Ta(110) with one Ta atom 2.2 Å below the surface replaced by Sn | r2SCAN+rVV10 on rescaled rev-vdW-DF2 geometries (remark: the same calculation in rev-vdW-DF2 missed its lab check on pure metals) | substitution energy (Sn taken from solid α-Sn, Ta returned to solid Ta) 0.13 eV | segregation energy (from the like site 4.6 Å deep, negative if this site is favored) 0.55 eV
V_O in a-In-Zn-O (In:Zn = 2:1), mean over samples, EF = Ec, versus ½O2 | HSE06 (relaxed in HSE06) (remark: a learned potential made the glass; not checked against measurements) | formation energy at the most stable site (charge +2) 1.29 eV | formation energy at the most stable site (charge 0) 2.30 eV
low-density amorphous InGaZnO4 (5.53 g/cm³), In atom (bonded to 6 O; to 5 O without the defect; 3.25 Å from the defect) at interstitial H (charge -1; as a hydroxyl; nearest metals Ga at 2.6 Å, Ga at 2.7 Å, Zn at 2.8 Å, In at 2.9 Å and In at 3.0 Å) | r2SCAN (remark: not checked against measurements; a learned potential made the glass; metals trap two of the electrons, and in HSE06 such forms are almost never as stable as charge +1; includes a lasting rearrangement of the glass; without the cell's charged background, about 0.2 eV higher per unit of positive charge; with the core hole its sign may differ) | initial-state In 1s binding-energy shift (relative to its element's mean in the defect-free film) -0.06 eV | initial-state In 1s binding-energy shift (relative to the same atom without the defect) -0.12 eV
bare Co(0001), reaction HfCl4 → HfCl3* + Cl* at a full inhibitor layer of acetic acid (bound by AcOH → C2H3O2* + ½ H2; 6.8 per nm²), 1.47 nm² cell, gas at 10 Pa | transition-state theory on r2SCAN+rVV10 (remark: not checked against measurements; from a constrained structure, not a true saddle; the inhibitors move aside, over an unknown barrier; the product can fall back, so it assumes a further step that takes 1 s; the top may be a constrained point on the way into the layer; with estimated vibrations) | log10 of the net rate per site in s⁻¹, ignoring competing reactions (150 °C) -3.2 | log10 of the net rate per site in s⁻¹, ignoring competing reactions (250 °C) -4.1 | log10 of the net rate per site in s⁻¹, ignoring competing reactions (350 °C) -5.4
abstraction reaction AlCl3 + H → AlCl2 + HCl in the gas phase | transition-state theory with Eckart tunneling on ωB97M-V//ωB97X-D3(BJ) | log10 of the rate constant in cm³ molecule⁻¹ s⁻¹ (100 °C, high-pressure limit) -19.7 | log10 of the rate constant in cm³ molecule⁻¹ s⁻¹ (200 °C, high-pressure limit) -17.7 | log10 of the rate constant in cm³ molecule⁻¹ s⁻¹ (300 °C, high-pressure limit) -16.3 | log10 of the rate constant in cm³ molecule⁻¹ s⁻¹ (400 °C, high-pressure limit) -15.4
GeFBr⁺ + Br dissociation pathway of isolated GeFBr2⁺ | ωB97M-V//ωB97X-D3(BJ) (remark: not checked against measurements) | dissociation energy at 0 K 2.99 eV
dissociative ionization channel e⁻ + PbH3 → PbH2⁺ + H + 2e⁻ (gas phase, cation as an ion–neutral complex) | ωB97M-V//ωB97X-D3(BJ) (remark: not checked against measurements) | thermochemical threshold energy at 0 K 8.08 eV
N on O's site in amorphous Ga-Zn oxide (Ga:Zn = 5:1), at an O site originally bonded to Ga at 1.90 Å, Ga at 1.92 Å, Zn at 2.01 Å, Zn at 2.12 Å | HSE06 (relaxed in HSE06) (remark: a learned potential made the glass; not checked against measurements, and a related check on crystals missed; one site in one model) | reaction energy of filling the O vacancy (negative if favourable) (from ½N2, charge 0 when empty and -1 when filled, Fermi level at the conduction band minimum) -0.76 eV | reaction energy of filling the O vacancy (negative if favourable) (from ½N2, charge +2 when empty and -1 when filled, Fermi level at the conduction band minimum) -2.49 eV
Al-substituted wurtzite Zn0.67Mg0.33O (cation-site fraction 4.17%) with compensating cation vacancies (cation-site fraction 2.08%), stress-free, Zn29Mg16Al2O48 SQS supercell, one configuration | r2SCAN (remark: not checked against measurements) | static permittivity perpendicular to c (at fixed strain) 7.30 | static permittivity along c (at fixed strain) 8.52
gas-phase dissociative ionization e⁻ + Zn(SMe)2 → Zn(SMe) + SMe⁺ + 2 e⁻ | B2GP-PLYP-D3(BJ)//ωB97X-D3(BJ) (remark: not checked against measurements) | thermochemical threshold energy at 0 K 12.38 eV
(101)-oriented α-cristobalite SiO2 with a single-silanol surface concentration of 4.9 × 10¹⁴ cm⁻², I atom (in H2ISi; bonded to Si; accepting an H bond from O) of the adsorbed product of the step O-H* + SiH2I2 → O-SiH2I* + HI, adsorbate coverage of 0.61 per nm² | r2SCAN+rVV10 (remark: the product may have lower forms) | bond length I-Si 2.47 Å | hydrogen-bond length from H to its acceptor (accepted from O) 2.81 Å | height above the adsorbate-free surface's top heavy atom 2.5 Å
reaction Rh(EtCp)(cod)* → Rh(cyclo[C(CHCH3)CHCHCHCH])(cod)* + H* on Rh(111) precovered with 1.3 (EtCp) per nm², 1.57 nm² cell, cod: 1,5-cyclooctadiene | harmonic transition-state theory on optB88-vdW//rev-vdW-DF2 (remark: the same calculation in rev-vdW-DF2 missed its lab check on clean surfaces' barriers; any barrier to entering the layer is left out; may be too fast, as any rise to the separated fragments isn't counted) | log10 of the reaction probability per collision from the gas (300 °C, if the layer doesn't block it) 0.0